According to PBE, a neutral Sn vacancy defect (Vac_Sn) (next to 6 Se) in Sn2SSe (space group R-3m, no. 166) (32-atom simulation cell) has a calculated occupied-unoccupied gap of 0.000 eV.
At the PET-OMat-S (machine-learned potential) level, PdPt2Ni3Ge2Si (space group Pm) shows an isotropic aggregate VS of 1.938 km s⁻¹ and a Debye temperature from elastic wave velocities of 272.1 K.